Simulation summary

crystal  system  method  remark  relative energy (polar Pca2_1 phase = 0) [meV per formula unit]
antipolar orthorhombic (Pbca) ZrO2 co-doped with 9.38 cat.% Al and 9.38 cat.% V  stress-free, one quasi-random Zr26Al3V3O64 cell  DFT-PBEsol  not checked against measurements; the polar phase is strongly distorted  37.0
Hf0.5Zr0.5O2 with the monoclinic P21/c structure and dual cation substitution by In (12.5%) and Nb (12.5%)  stress-free, one quasi-random Hf12Zr12In4Nb4O64 cell  DFT (LDA)  not checked against measurements  -32.0
tetragonal (P42/nmc) Hf0.5Zr0.5O2 with Ca on 6.25% of the cation sites and compensating vacancies on 3.12% of the O sites  stress-free, one quasi-random Hf15Zr15Ca2O62 cell  DFT-r2SCAN  the same calculation in r2SCAN+rVV10 missed its lab check; the tetragonal cell is distorted, and is tetragonal only on average  -16.2
P21/c monoclinic HfO2 with cation-site Sc (3.12%) and anion-site F (1.56%)  stress-free, one quasi-random Hf31ScO63F cell  DFT (LDA)  not checked against measurements  -48.6
Ce-doped tetragonal ZrO2 (P42/nmc) with 18.8% of the cation sites substituted  stress-free, one quasi-random Zr26Ce6O64 cell  HSE06 on r²SCAN+rVV10 geometries  the same calculation in r2SCAN+rVV10 missed its lab check  1.5
antipolar orthorhombic (Pbca) Hf0.5Zr0.5O2 with Al on 6.25% of the cation sites, Y on 6.25% of the cation sites and compensating vacancies on 3.12% of the O sites  stress-free, one quasi-random Hf14Zr14Al2Y2O62 cell  DFT-PBEsol  not checked against measurements  -14.8
antipolar orthorhombic (Pbca) HfO2 co-doped with 6.25 cat.% La and 3.12 cat.% Mo  stress-free, one quasi-random Hf29La2MoO64 cell  DFT (LDA)  not checked against measurements  -18.6
Gd,Ti-codoped m-HfO2 (P21/c), 12.5% Gd and 6.25% Ti per cation site, compensating V_O on 3.12% of O sites  stress-free, one quasi-random Hf26Gd4Ti2O62 cell  HSE06 on r²SCAN+rVV10 geometries  not checked against measurements; the polar phase is strongly distorted  -38.4
P21/c monoclinic HfO2 with cation-site Y (6.25%) and anion-site F (3.12%)  stress-free, one quasi-random Hf30Y2O62F2 cell  DFT (LDA)  not checked against measurements  -40.9
P21/c monoclinic ZrO2 with cation-site Sc (12.5%) and anion-site F (6.25%)  stress-free, one quasi-random Zr28Sc4O60F4 cell  HSE06 on r²SCAN+rVV10 geometries  not checked against measurements  -62.0
tetragonal (P42/nmc) ZrO2 with Gd on 3.12% of the cation sites and Nb on 3.12% of the cation sites  stress-free, one quasi-random Zr30GdNbO64 cell  DFT (LDA)  the same calculation in r2SCAN+rVV10 missed its lab check  4.8
antipolar orthorhombic (Pbca) ZrO2 with Zn on 9.38% of the cation sites and compensating vacancies on 4.69% of the O sites  stress-free, one quasi-random Zr29Zn3O61 cell  DFT-PBEsol  not checked against measurements  -14.3
ZrO2 in the antipolar Pbca phase with Si substituting on 3.12% of cation sites and uncompensated V_O on 3.12% of O sites  stress-free, one quasi-random Zr31SiO62 cell  DFT-PBEsol  not checked against measurements  -13.9
antipolar orthorhombic (Pbca) HfO2 with Ni on 6.25% of the cation sites and compensating vacancies on 3.12% of the O sites  stress-free, one quasi-random Hf30Ni2O62 cell  HSE06 on r²SCAN+rVV10 geometries  not checked against measurements  -4.7
monoclinic (P21/c) ZrO2 with Ge on 6.25% of the cation sites and uncompensated vacancies on 1.56% of the O sites  stress-free, one quasi-random Zr30Ge2O63 cell  HSE06 on r²SCAN+rVV10 geometries  not checked against measurements  -56.6
P42/nmc tetragonal ZrO2, Ni on 3.12% of cation sites, compensating O vacancies on 1.56% of O sites  stress-free, one quasi-random Zr31NiO63 cell  DFT (LDA)  the same calculation in r2SCAN+rVV10 missed its lab check  0.5